formula  space group  system  functional  remark  result  expt.
YNi2TaO6  R3  -  DFT-PBEsol  doubtful  hole conductivity effective mass (directional harmonic mean) 3.382 mₑ  -
BeHg3S4  P-43m  -  TPSS  -  hole conductivity effective mass (directional harmonic mean) 0.904 mₑ  -
Sn₄Se₅S₃  No. 6  -  rVV10  doubtful  hole conductivity effective mass (directional harmonic mean) 0.860 mₑ  -
Tl2NbO3F  I4mm  -1.5% uniaxial strain along [100], other dimensions held  DFT-r2SCAN  doubtful  hole conductivity effective mass (directional harmonic mean) 1.667 mₑ  -
CTe₂  No. 136  -  r²SCAN+D3(BJ)  -  hole conductivity effective mass (directional harmonic mean) 0.522 mₑ  -
Na₂BiFeO₄  No. 10  -  DFT-r2SCAN  doubtful  hole conductivity effective mass (directional harmonic mean) 0.853 mₑ  -
CuMoO₄  No. 63  -  DFT-r2SCAN  doubtful  hole conductivity effective mass (directional harmonic mean) 5.387 mₑ  -
IrSF  No. 156  -  r²SCAN+rVV10  -  hole conductivity effective mass (directional harmonic mean) 0.914 mₑ  -
BaSrMgS₂I₂  No. 63  -  DFT-r2SCAN  -  hole conductivity effective mass (directional harmonic mean) 0.813 mₑ; configurational energy (I4mm ordering taken as zero) 1.909 meV/atom  -
Ba2Sr4N3H3  C2/m  +1.5% biaxial strain in the (010) plane, other dimensions held  vdW-DF2  doubtful  hole conductivity effective mass (directional harmonic mean) 3.242 mₑ  -
zinc-blende InP  No. 216  shear strain of +6.75% between the [001] and [110] directions  DFT-r2SCAN  -  hole conductivity effective mass (directional harmonic mean) 0.173 mₑ; strain energy 16.98 meV/atom; shear stress 3.132 GPa  unstrained InP (F-43m): hole mass = 0.6 m_e (298 K, density-of-states)
Mg₄ZnS₄Se  No. 1  -  DFT-PBEsol  -  hole conductivity effective mass (directional harmonic mean) 0.591 mₑ  -